- amorphous InGaZnO_x (In/Ga/Zn molar ratio 4/1/1), In atom (neighbours O at 2.10, 2.11, 2.11, 2.20 and 2.35 Å; nearest metal In at 3.08 Å; 2.36 Å from the defect) at an O vacancy (charge +1; the missing O was bonded to 1 In, 1 Ga and 2 Zn; nearest metals Ga at 1.7 Å, Zn at 2.3 Å, In at 2.4 Å, Zn at 2.5 Å and Zn at 3.3 Å): HSE06 on r²SCAN geometries (remark: not checked against measurements; a learned potential made the glass; it may ionize in a larger cell; this method's Ga and In couplings were 30 to 70% too small in two measured radicals; the isotropic part lacks core polarization; this form is never the stable one in HSE06) Fermi contact term for ¹¹⁵In 433 MHz, principal value of A(¹¹⁵In) with the smallest magnitude 407 MHz, ¹¹⁵In hyperfine coupling tensor principal component (intermediate in magnitude) 408 MHz, principal value of A(¹¹⁵In) with the largest magnitude 485 MHz
- reaction MoCp2Cl2* → Mo(cyclo[CCHCHCHCH])CpCl2* + H* on Mo(110): harmonic transition-state theory on RPBE//rev-vdW-DF2 (remark: it probably has a faster way to split; no saddle, as the path falls straight to the products; further bonds break past the saddle) log10 k_f(200 °C) in s⁻¹ 10.9, log10 k_f(300 °C) in s⁻¹ 11.3, log10 k_f(400 °C) in s⁻¹ 11.5, log10(k_rev/s⁻¹) at 300 °C, per site at unit coverages -16.3, log10 of the reaction probability per gas-surface collision at 300 °C 0.0